Computed values

B<sub>3</sub>N<sub>2</sub>As in R32, #155 by HSE06+D3(BJ) → calculated largest gap near E<sub>F</sub> 1.908 eV, calculated energy gap between occupied and unoccupied states 1.908 eV
Pd<sub>2</sub>LaGe in Pnma, #62, copper-for-palladium substitution (CuPd), 1 out of 16 by PET-MAD-S 1.6 (machine-learned potential) → energy of substitution 1.10 eV
MgRuIrGe in F-43m, (110) surface, 8.5 Å film by SevenNet-l3i5 (machine-learned potential) → surface energy per unit area 1.48 J/m^2
Sc<sub>4</sub>As<sub>3</sub>Te in Cmmm, #65, molybdenum-for-scandium substitution (MoSc) (next to 5 As and 1 Te), 1 out of 16 by HSE06 (remark: doubtful: it includes the strain energy of another functional's geometry) → energy of substitution 4.18 eV
RbGeF<sub>2</sub>Cl(010) in P2<sub>1</sub>/m, #11, slab thickness = 9.0 Å by SG4 → electron affinity 2.10 eV
Pt<sub>2</sub>GdSi<sub>2</sub>(100) in P4/nmm, #129, slab thickness = 4.2 Å by PBEsol → net magnetic moment μ 1.41 μ_B/atom
Pt<sub>2</sub>La<sub>2</sub>Ca(101) in P4/mbm, #127, slab thickness = 14.4 Å by TASK → calculated electronic band gap 0.00 eV
ordered WS<sub>1.5</sub>Te<sub>0.5</sub> in P3m1, #156, arsenic-for-sulfur substitution (AsS) (site 2 of 6), 1 out of 18 by r2SCAN+D3(BJ) → cell parameter a 3.265 angstrom, c 25.37 angstrom, doped-site bond distance d<sub>avg</sub>, averaged over the 3 nearest neighbours 2.539 angstrom, lattice volume change on a per-atom basis -0.253 %
Al<sub>8</sub>Au<sub>4</sub>Ca in I4/mmm, #139 by r2SCAN → density of states within about 0.4 eV of the Fermi energy 0.274 states/eV per atom
ScB<sub>4</sub>(100) in P4/mbm, #127, slab thickness = 10.4 Å by PBEsol → surface energy per unit area 2.64 J/m^2
Cu<sub>3</sub>LaGe<sub>2</sub> in P6<sub>3</sub>/mmc, #194 by r2SCAN → calculated electronic band gap 0.00 eV
ordered Mg<sub>0.2</sub>Cd<sub>0.8</sub>Se<sub>0.4</sub>Te<sub>0.6</sub>(11-20) in R3m, #160, slab thickness = 8.9 Å by BEEF-vdW → ionization potential 5.76 eV
MgB<sub>2</sub>GeO<sub>6</sub> in R-3, #148 by PBEsol → Voigt–Reuss–Hill shear modulus 98.19 GPa, modulus of elasticity (Hill average) 244.0 GPa, elastic constant C<sub>11</sub> 387.9 GPa, elastic constant C<sub>12</sub> 108.7 GPa
In<sub>2</sub>V<sub>3</sub>HfC<sub>2</sub>(11-20) in P3m1, #156, slab thickness = 6.1 Å by HISS (remark: doubtful: it includes the strain energy of another functional's geometry) → surface energy per unit area 2.09 J/m^2
AlZn<sub>5</sub>Y<sub>6</sub> in Cmmm, #65 by r2SCAN → density of states within about 0.4 eV of the Fermi energy 0.724 states/eV per atom
PtRuBaO<sub>6</sub> in P312, #149 by r2SCAN → cell parameter a 5.267 angstrom, c 5.651 angstrom, crystal density 6.477 g cm⁻³, mean distance to the closest neighbouring atom 2.021 angstrom, minimum interatomic distance 1.933 angstrom
ZnMn<sub>2</sub>O<sub>6</sub> in P-31m, #162, neutral copper interstitial (Cu<sub>i</sub>), supercell size: 27 atoms by HSE06 (remark: doubtful) → net spin magnetisation per cell 13 μ_B, largest on-site spin moment 2.933 μ_B
LaO<sub>2</sub> in Immm, #71, zirconium-for-lanthanum substitution (ZrLa), 1 out of 10 by PBEsol → energy of substitution 0.97 eV
chalcopyrite AgGaSe2 in I-42d, Hg substituting for Ag, 25% Hg by r2SCAN → cell parameter a 6.108 angstrom, c 11.02 angstrom, doped-site bond distance d<sub>avg</sub>, averaged over the 4 nearest neighbours 2.782 angstrom, lattice volume change on a per-atom basis 3.338 %
SnTiNb2S8 in Cm by optPBE-vdW (remark: doubtful: it includes the strain energy of another functional's geometry) → heat of formation -1.05 eV/atom
CuCoTi<sub>2</sub> in Fm-3m, #225 by PBEsol → density of states within about 0.2 eV of the Fermi energy 1.135 states/eV per atom, ⟨v<sub>F</sub>⟩ 2.594 10⁵ m/s, Voigt–Reuss–Hill shear modulus 35.30 GPa, modulus of elasticity (Hill average) 99.12 GPa, elastic constant C<sub>11</sub> 203.8 GPa, elastic constant C<sub>12</sub> 155.7 GPa
Rb2TiCl4Br2 in I4/mmm, (101) surface, 11.7 Å film by HISS (remark: doubtful: it includes the strain energy of another functional's geometry) → surface energy per unit area 0.06 J/m^2
YIr6Ge3Si in P-6m2 by LAK → density of states within about 0.4 eV of the Fermi energy 0.315 states/eV per atom
Ga<sub>3</sub>RhCa in I4mm, #107, neutral antisite gallium on the rhodium sublattice (GaRh), 25 atoms per supercell, pure elements as reference by MACE-MPA-0 (machine-learned potential) → formation energy E<sub>f</sub> 0.84 eV